Simulation summary

Formula	Symmetry	System	Method	Remark	Result
Zn and Si co-doped wurtzite AlN (4.17% and 4.17% of cation sites, respectively)	-	zero pressure, one Al44Zn2Si2N48 SQS, single-domain state	r2SCAN meta-GGA	the same calculation in r2SCAN+rVV10 missed its lab check	d33 4.7 pm/V; d31 -2.0 pm/V; d15 -2.5 pm/V; film piezoelectric modulus d33,f under substrate clamping, along c 3.63 pm/V
freestanding (101)-oriented Hf0.5Zr0.5O2 thin film 8 cation layers thick, cut from the ferroelectric orthorhombic Pca2_1 phase	-	polar c axis, layer-by-layer Hf/Zr ordering, OH⁻ and H⁺ adsorbed on the positive and negative faces respectively, each at 1 per 37 Å²	HSE06 on r2SCAN+rVV10 geometries	this method missed its lab check; sensitive to the arrangement of H; the k-mesh can miss a band edge	bulk-referenced IP on the positive side of the polarization 7.00 eV; IE from the bulk valence band edge (P⁻ face) 6.77 eV
(110)-oriented silicon with hydrogen surface termination outside the reaction site	-	band of the bend of SiH bonded to three Si (2 modes per cell) at the reacting site before the step SbH3(g) → SbH2* + H* (at two bonded surface atoms (bare Si and bare Si)), 1.3 nm² supercell	DFT (PBEsol)	-	harmonic band position averaged over modes with intensities as weights 586 cm⁻¹
Al7BN8	Cm	Na(i), ordered alloy	HSE06 hybrid DFT	a lower state may be missing; the carriers may be the host's own; this method missed its lab check on levels	zero-phonon transition energy for hole capture by the q = 0 defect 4.20 eV; relaxation energy E_rel (hole capture, initial charge 0) 1.80 eV; luminescence band maximum for radiative capture of a hole by the defect with charge 0 2.40 eV; emission bandwidth at 300 K for hole capture by a center of charge 0 0.92 eV
shorted metal-ferroelectric-metal structure of Pca2_1 Hf0.5Zr0.5O2(001) with Mo(110) as top and bottom electrodes	-	8 cation planes thick, ordered alloy, bcc Mo strained to fit the film, abrupt single-domain model, polarization counted from cubic fluorite, with Ti in place of all the outermost cations at its top interface, polarized away from the top interface, planes counted from the interface that the polarization points away from	r2SCAN+rVV10	not checked against measurements	Bader charge averaged over the cations in cation plane 1 2.09 e; Bader charge averaged over the cations in cation plane 2 2.66 e; Bader charge averaged over the cations in cation plane 3 2.67 e; Bader charge averaged over the cations in cation plane 4 2.67 e; Bader charge averaged over the cations in cation plane 5 2.67 e; Bader charge averaged over the cations in cation plane 6 2.67 e
cubic perovskite SrTiO3	-	Sn(Sr)	r2SCAN with HSE06 band edges	such peaks were too low in GaN	luminescence band maximum for radiative capture of a hole by the defect with charge 0 0.62 eV
gas-phase dissociation NbMe4⁺ → NbMe3⁺ + CH3	-	-	ωB97M-V//ωB97X-D3(BJ)	not checked against measurements	D(0 K) 3.10 eV
amorphous 5:1:3 indium-gallium-zinc oxide	-	O atom (bonded to 3 In and 1 Zn; 3.20 Å from the defect) at an O vacancy (charge +2; the missing O was bonded to 2 In and 1 Zn; nearest metals Zn at 2.2 Å, In at 2.3 Å, In at 2.7 Å, Zn at 3.2 Å and In at 3.3 Å)	HSE06 on r2SCAN geometries	such values missed their lab check; a learned potential made the glass	¹⁷O NMR quadrupolar coupling parameter C_Q 2.47 MHz
monolayer GaS on a polar monolayer of α-In2Se3	-	2×2 on √3×√3 cells, rotated by 30°, the polar layer strained to fit, the polar layer's dipole towards GaS, which lies on its fourfold side	HSE06-D3(BJ) on r2SCAN+rVV10 geometries	not checked against measurements	ΔV (vacuum above minus vacuum below) 1.382 V
4H-SiC	P63mc	Se on C's site, 4H polytype, hexagonal (h) C site, charge +2, no free-carrier scattering, 1e20 defects/cm³, averaged over directions	r2SCAN + T-matrix and Boltzmann transport	this method missed its lab check on dopants that give free carriers	lattice thermal conductivity at 300 K with defect scattering from the mass difference only 192 W m-1 K-1
Cl in place of one Pd atom 2.3 Å below the Pd(111) surface	-	-	RPBE on rescaled rev-vdW-DF2 geometries	the same calculation in rev-vdW-DF2 missed its lab check on pure metals	substitutional formation energy E_f (μ_Cl from gaseous HCl minus 1/2 H2, μ_Pd from bulk solid Pd) 2.56 eV; ΔE_seg (this site minus the equivalent site at 4.5 Å depth) 0.01 eV
BHF adsorbed on Rh(211)	-	-	RPBE//rev-vdW-DF2	the same calculation in rev-vdW-DF2 missed its lab check; some starts fell apart, so it may be short-lived	ΔEf (vs. BH3(g), HF(g), H2(g)) -1.96 eV
ZrO2:Sr (Pca2₁, 3.12% cation-site substitution, 1.56% of O sites vacant for charge balance)	-	epitaxially strained to the (111) plane of the polar phase at -1% biaxial strain, in its own lowest-energy orientation, single Zr31SrO63 SQS	r2SCAN+rVV10	not checked against measurements	energy above the polar Pca2_1 film 0.0 meV per formula unit
TiN(111), with a full layer of O in the places of the next N, and H on one O in three	-	C atom (in C6H19N2Si, which has no bond to the surface; bonded to 3 H and Si; C-Si 1.84 Å) of reacted SiMe2(NMe2)2 (turned into C6H19N2Si (with H from the slab, with no bond to the surface)), coverage 1.08 per nm²	r2SCAN ΔSCF on r2SCAN+rVV10 geometries	not checked against measurements; an idealized termination; other products may be lower	initial-state part of the C 1s shift (relative to C bonded to 3 H and Si in gaseous SiMe2(NMe2)2, after adding the adsorbate-free surface's work function) 1.30 eV
beta-Si3N4	P63/m	interstitial Si, net spin 1 μB at charge -3 and 0 μB at charge -4, in a metastable form at charge -4	HSE06 hybrid DFT	an unsure charge correction; such energies were too low in their lab check	vertical absorption energy for exciting an electron from the defect at charge -4 to the conduction band 0.87 eV; vertical optical emission energy, defect to valence band, charge -4 before capture 4.89 eV
α-quartz SiO2(0001) surface with a geminal silanol density of 9.7 nm⁻²	-	ordered monolayer of the silanetriol C8H20O3Si (O-H* + R-Si(OH)3 → O-Si(OH)2R* + H2O, R = octyl), molecular coverage 3.25 nm⁻², 2 per periodic cell	r2SCAN+rVV10 on rev-vdW-DF2 geometries	not checked against measurements; the silanes aren't cross-linked	grafting energy per molecule from the vapour onto the ungrafted surface (favourable when negative) -1.02 eV